{"formula": "Al8O8TeSe3", "sg": "C2/m", "case": "at 5 GPa", "xc": "DFT-PBEsol", "remark": "doubtful", "density of states N(E) averaged over approximately EF ± 0.4 eV [states/eV per atom]": 0.043}
{"formula": "Sb2AlP3", "sg": "Cm", "xc": "DFT (LDA)", "density of states N(E) averaged over approximately EF ± 0.4 eV [states/eV per atom]": 0.309}
{"formula": "Ag12Sn3Sb", "sg": "Pmm2", "xc": "MS2", "density of states N(E) averaged over approximately EF ± 0.4 eV [states/eV per atom]": 0.245}
{"formula": "WSn3S8 (tungsten tin sulfide)", "sg": "R-3m", "case": "-1.6% biaxial strain in the (0001) plane", "xc": "DFT-PBE", "density of states N(E) averaged over approximately EF ± 0.4 eV [states/eV per atom]": 0.392}
{"formula": "ordered Ta0.25Nb0.75S2", "sg": "P2/m", "case": "+1% biaxial strain in the (001) plane", "xc": "PBE+D3(BJ)", "density of states N(E) averaged over approximately EF ± 0.4 eV [states/eV per atom]": 0.496, "total energy per atom referenced to zero strain [meV atom⁻¹]": 2.018, "mean in-plane stress (negative in compression) [GPa]": 1.845}
{"formula": "δ-molybdenum mononitride", "sg": "P6_3mc", "case": "+4.5% shear strain between [0001] and [1-100]", "xc": "DFT (LDA)", "remark": "doubtful: the cells may differ in a second way, such as a distortion that only some of them made, so their differences needn't come from the stated change", "density of states N(E) averaged over approximately EF ± 0.4 eV [states/eV per atom]": 0.411}
{"formula": "MnTaO2Se2", "sg": "Cmmm", "xc": "DFT-PBEsol", "density of states N(E) averaged over approximately EF ± 0.4 eV [states/eV per atom]": 0.288, "highest spin moment of any atom [Bohr magnetons]": 3.543}
{"formula": "TiNb3O8 (titanium niobium oxide)", "sg": "Immm", "case": "-3% biaxial strain in the (001) plane, other dimensions held", "xc": "r²SCAN+rVV10", "density of states N(E) averaged over approximately EF ± 0.4 eV [states/eV per atom]": 0.280}
{"formula": "B13C2", "sg": "R-3m", "case": "+1.5% biaxial strain in the (10-10) plane", "xc": "DFT-r2SCAN", "density of states N(E) averaged over approximately EF ± 0.4 eV [states/eV per atom]": 0.205, "total energy per atom referenced to zero strain [meV atom⁻¹]": 5.416, "mean in-plane stress (negative in compression) [GPa]": 7.877}
{"formula": "ReMoSe4 (rhenium molybdenum selenide)", "sg": "P-3m1", "xc": "vdW-DF-C09", "density of states N(E) averaged over approximately EF ± 0.4 eV [states/eV per atom]": 0.463}
{"formula": "ZrTa2C3 (zirconium tantalum carbide)", "sg": "P2_1/m", "case": "+0.5% uniaxial strain along [001]", "xc": "DFT-r2SCAN", "density of states N(E) averaged over approximately EF ± 0.4 eV [states/eV per atom]": 0.274, "total energy per atom referenced to zero strain [meV atom⁻¹]": 0.433, "tension-positive uniaxial stress [GPa]": 2.316}
{"formula": "Al6N5P", "sg": "P3m1", "case": "on the lattice of Ga6N5P", "xc": "DFT (LDA)", "density of states N(E) averaged over approximately EF ± 0.4 eV [states/eV per atom]": 0.061}